## Bi2Ru3Ti2 [No. 160]
DFT-HSE06 results
theoretical energy gap: 0.9 eV

## In4Ag2Ti [No. 123]
PET-MAD-S 1.6 (machine-learned potential) results
formation energy from the elements: -0.1 eV per atom

## AlGaInP3 [No. 9]
DFT-HSE06 results
theoretical Eg^dir: 2.605 eV

## ZnPb2Cd2Se5 [No. 160]
PET-MAD-S 1.6 (machine-learned potential) results
cell volume per atom: 31 Å3/atom

## In2AuAg3Ca2 [No. 115]
DFT-HSE06 results
DOS near EF (about ±0.4 eV): 0.347 states/eV per atom
highest Γ-point phonon frequency of the simulation cell: 198.8 cm^-1
ΔH_mix relative to CaAg2In (Fm-3m) and CaAu2In (Fm-3m): -4.617 meV per atom

## Cu6LiGe [No. 187], lattice parameters set to PdCu6Ge values
DFT-HSE06 results
theoretical energy gap: 0.0 eV

## ZrTi2TaN4 [R3m]
DFT-HSE06 results
remark: doubtful: it includes the strain energy of another functional's geometry
formation energy from the elements: -1.6 eV per atom

## NbRb2SeBrCl4 [No. 107]
r²SCAN+D3(BJ)-ATM results
remark: doubtful
electron effective mass: 2.02 m0

## Cs2WO2S2 [C2/c]
DFT-r2SCAN results
lowest optical-branch frequency at the BZ center (negative for an imaginary mode): 23.94 cm^-1
average high-frequency dielectric constant: 3.087
mean long-wavelength refractive index: 1.757

## AlB3P4 [No. 8]
WC results
theoretical Eg^dir: 0.728 eV

## RuB [No. 187], (10-10) plane strained biaxially by +2%
DFT-HSE06 results
cell volume per atom: 10 Å3/atom

## In3Zr5HfN3 [No. 8]
DFT-r2SCAN results
cell volume per atom: 17 Å3/atom

## Cd2Si2PSbAs2 [C2], -1% uniaxial strain along [010]
PET-MAD-S 1.6 (machine-learned potential) results
lowest optical-branch frequency at the BZ center (negative for an imaginary mode): 49.07 cm^-1

## Ga3InP4 [No. 25]
DFT-r2SCAN results
static dielectric constant: 12

## AuPS2 [No. 8]
rVV10 results
electron effective mass: 0.29 m0

## Al5V [No. 182]
DFT-r2SCAN results
density ρ: 3.444 g/cm^3
avg. NN distance rNN: 2.720 Å
cell length a: 4.858 Å
c-axis lattice parameter: 8.767 Å
⟨d⟩ from the V site to its 12 NNs: 2.760 Å

## BaIrPdO6 [P312], -2.4% biaxial strain in the (0001) plane
DFT-PBEsol results
magnetic moment: 0.3 μB/atom

## CoFe2 [No. 139], at 16 GPa
OFR2 results
magnetic moment: 2.3 μB/atom

## ScCa2C3 [No. 71]
DFT-HSE06 results
theoretical energy gap: 0.0 eV

## PdRhAs [No. 216], lattice parameters set to RhNiAs values
DFT-PBEsol results
ρ(300 K): 10 uOhm cm

## LaAuAlSi2 [I4mm]
SCAN+rVV10 results
DOS near EF (about ±0.2 eV): 0.237 states/eV per atom

## Au3Cr [No. 221]
AM05 results
C12: 145.0 GPa
C44: 39.80 GPa
maximum local spin moment: 3.665 μB
Voigt-Reuss-Hill Poisson ratio ν_VRH: 0.420
polycrystalline P-wave velocity: 3.416 km s⁻¹
transverse acoustic velocity vT in polycrystalline form: 1.270 km s⁻¹

## IrMoZrTi [No. 216], lattice parameters set to TiTaMoIr values
DFT-HSE06 results
theoretical energy gap: 0.0 eV

## Si3Ni2 [No. 139]
DFT (LDA) results
cell volume per atom: 12 Å3/atom

## Li2CaSi [F-43m]
GW (G0W0@HSE06) results
theoretical energy gap: 0.8 eV

## ZrSnCl6 [No. 148], ε_[0001] = +0.8%, uniaxial
DFT (LDA) results
theoretical energy gap: 2.3 eV

## ZnTeO4 [P2/c], at 4 GPa
PET-OMat-S+D3(BJ) (machine-learned potential) results
cell volume per atom: 11 Å3/atom

## LaCu3B [Pm-3m]
PET-OMAD-S (machine-learned potential) results
remark: without LO-TO splitting
highest Γ-point phonon frequency: 445 cm^-1

## InFrO2 [No. 122]
DFT-r2SCAN results
lowest optical-branch frequency at the BZ center (negative for an imaginary mode): 57.25 cm^-1
average high-frequency dielectric constant: 3.723
mean long-wavelength refractive index: 1.929
optical birefringence (extraordinary minus ordinary): -0.039

## Li2RbSb [No. 166]
DFT-PBEsol results
C13: 1.30 GPa
C33: 26.38 GPa
C44: 5.45 GPa
Voigt-Reuss-Hill Poisson ratio ν_VRH: 0.202

## CaIr3B [Pm-3m]
HSEsol results
lowest optical-branch frequency at the BZ center (negative for an imaginary mode): 83.23 cm^-1

## ZrSe2Br2 [No. 12], ε_biax = -3.6% in the (001) plane, all other strains zero
DD-RSH-CAM+SOC results
theoretical Eg^dir: 2.407 eV